Simulation summary

When Mg3Pt3Ga2 [P63/mcm] is calculated with r2SCAN, the 5d-projected local density of states at the Fermi level per eV per platinum atom is 0.18, the 4s-projected local density of states at the Fermi level per eV per gallium atom is 0.073 and the 4p-projected local density of states at the Fermi level per eV per gallium atom is 0.31. We ran r2SCAN on BaSrPdAg [F-43m] and found that its unscreened free-electron (Drude) plasma energy is 4.13 eV, its energy of the lowest plasmon mode is 1.13 eV, its energy width of the transparent range above the plasmon is 0.00 eV, its fraction of incident sunlight absorbed by an opaque specimen is 50 %, its visible transmittance T_vis at a film thickness of 10 nm is 31 % and its avg. Im ε_inter for λ from 800 to 2500 nm is 6.9. We ran r²SCAN+rVV10 on Rb2Y2HfS6 [C2/m, monoclinic] and found that its distance to the convex hull is 0.0 meV per atom, its E_coh is 5.32 eV per atom, its D_calc is 3.91 g/cm^3 and its formation energy per atom including spin-orbit coupling is -2.091 eV per atom. When Sr3SnN [Cmmm] is calculated with r²SCAN+rVV10, the product of resistivity and electron mean free path along the least favourable axis is 200 ×10⁻¹⁶ Ω m². When ScNi2Ge [P6_3/mmc, hexagonal] is calculated with r2SCAN, the plasma frequency is 4.54 eV, the √⟨v_F²⟩ is 4.67 ×10⁵ m/s, the ρλ is 12.0 ×10⁻¹⁶ Ω m², the smallest intraband plasma frequency is 2.86 eV, the highest plasma frequency ωp in any direction is 5.19 eV and the ρλ product along the best axis is 9.65 ×10⁻¹⁶ Ω m². We ran r²SCAN+rVV10 on RbNa(NH2)2 [Pnma, orthorhombic] and found that its energy separation between the two highest valence bands is 0.00 eV. When Sr2Ag(BO3)2 [C2/m, monoclinic] is calculated with r2SCAN, the Ag 4d orbital occupancy per atom is 9.5, the centroid of the occupied Ag 4d PDOS (E_VBM = 0) is -3.56 eV, the B 2p orbital occupancy per atom is 1.0, the centroid of the occupied B 2p PDOS (E_VBM = 0) is -4.88 eV, the O 2p orbital occupancy per atom is 5.0 and the centroid of the occupied O 2p PDOS (E_VBM = 0) is -3.27 eV. When La4Rh3Cu [Pmm2] is calculated with r2SCAN, the imaginary part of the dielectric constant due to interband transitions at 0.5 eV is 48, the imaginary part of the dielectric constant due to interband transitions at 0.75 eV is 28, the imaginary part of the dielectric constant due to interband transitions at 1 eV is 24, the imaginary part of the dielectric constant due to interband transitions at 1.25 eV is 25, the imaginary part of the dielectric constant due to interband transitions at 1.5 eV is 25 and the imaginary part of the dielectric constant due to interband transitions at 2 eV is 23. When Ba4PdZn3 [Pmm2, orthorhombic] is calculated with r2SCAN, the 5d-projected local density of states at the Fermi level per eV per barium atom is 1.09, the 4d-projected local density of states at the Fermi level per eV per palladium atom is 0.11 and the 3d-projected local density of states at the Fermi level per eV per zinc atom is 0.005. When Mg5ZrPd4 [P4/mmm, tetragonal] is calculated with r2SCAN, the Zr 4d orbital occupancy per atom is 3.4, the zirconium 4d band centre (filled states only, Fermi level at zero) is -1.21 eV, the Pd 4d orbital occupancy per atom is 9.7 and the palladium 4d band centre (filled states only, Fermi level at zero) is -3.24 eV. We ran r2SCAN on SrRh [P6_3/mmc, hexagonal] and found that its D(EF) is 0.35 per eV per atom. When Sr2PdHfO6 [Fm-3m, cubic] is calculated with r2SCAN, the computed band-gap energy is 1.81 eV.